Calculated properties

Q: What does rev-vdW-DF2//r²SCAN+rVV10 give for the ligand transfer F* + GaCl3 → Cl* + GaFCl2, which hands Cl to a top Sc atom (originally bonded to 5 F) on ScF3(100) at its fivefold site (1.62 nm² cell) (remark: not checked against measurements)?
A: The ΔE<sub>min</sub> of the bound states found relative to the separated reactants is -1.86 eV and the ΔE<sub>rxn</sub> from the most strongly bound state found to the separated products is 2.33 eV.

Task: estimate the DFT-HSE06 result for fluorine interstitial close to the amorphous Al<sub>2</sub>O<sub>3</sub>/amorphous InGaZn<sub>4</sub>O<sub>7</sub> interface (0.3 Å into the amorphous Al2O3 from interface 1, bonded to 2 Al at charge +3, bonded to 1 Al + 1 Zn at charge -1, Fermi level at the VBM of amorphous InGaZn4O7, against F2 molecules) (remark: one site in one model; not checked against measurements).
Answer: E^f (q = 0) -0.23 eV and E^f (q = -1) 0.65 eV

Q: What does r²SCAN molecular dynamics give for a lattice In atom given an initial recoil energy in InP (F-43m, no. 216) (struck atom bonded to 4 P, 144 atoms per cell, 0 K, momentum transfer along [-1 -0.72 0.65], 11° off the direction to a bonded atom, P lying 2.5 Å downrange at a lateral offset of 0.5 Å) (remark: not checked against measurements)?
A: The stored energy of the relaxed damage for a recoil energy of 17.2 eV is 6.05 eV.

Q: What does DFT-PBEsol give for the band of the Al-O stretch of OH2 bonded to Al (mixed with the motion of the slab's own bonds; 3 modes per cell) on AlN(0001), with OH on three in four of the top Al atoms and H2O on the rest (1.0 nm² cell) (remark: the slab has an unscreened polarization field)?
A: The average bond length for the stretching mode is 1.842 angstrom.

Q: What does optB88-vdW//rev-vdW-DF2 give for the reaction CH3N(CH3)CH2CHN(CH3)CH3* → CH3N(CH3)CH2CH* + N(CH3)2* on Co/Si-terminated CoSi2(110) (remark: the same calculation in rev-vdW-DF2 missed its lab check)?
A: The activation energy (E<sub>a</sub>) relative to the adsorbed reactant state is 0.88 eV.

Task: estimate the r²SCAN with semicore states result for a Ga atom (bonded to 4 O at 1.82 to 1.89 Å) in amorphous In-Ga-Zn-O (In:Ga:Zn = 1:4:1) (pristine structure from quench run 8) (remark: such values missed their lab check; a learned potential made the glass).
Answer: ⁷¹Ga quadrupolar coupling constant C_Q 21.7 MHz

Q: What does DD-PBE0 on HSE06 geometries give for Na on Mg's site in MgO (Fm-3m) (charge 0, spin 1/2, about Cs symmetry, nucleus: O with 5 Mg at 2.02 to 2.12 Å and 1 Na at 2.21 Å, 3.09 Å from the atom with the most spin) (remark: HSE06, which gave the structure, may spread the hole too far; its structure isn't quite that of the measured centre; the sign means little, as η is near 1)?
A: The nuclear quadrupole coupling constant of ¹⁷O is -1.18 MHz.

Task: estimate the r²SCAN-D4/SMD//B3LYP-D4 result for the reaction of the HfO<sub>2</sub> model cluster Hf(OH)<sub>3</sub>-OHf(OH)<sub>3</sub> with HF<sub>2</sub>⁻ and NH<sub>4</sub>⁺ in water that breaks the Hf–O bond (pathway via initial coordination of the entering group to the metal, an alternative to the lowest one located, 3 additional explicit waters, preassembled etchant at 1 mol/L) (remark: this method missed its lab check; the metal has fewer neighbors than in many solids, so may react far more easily than its film; the metal may hold too few waters; ωB97M-V's barriers on metals are below measured ones; forms with a further bridge, which can be much lower, were left out).
Answer: ΔG‡ at 25 °C (maximum rise in G from the reactants or any prior minimum) 47.0 kJ mol⁻¹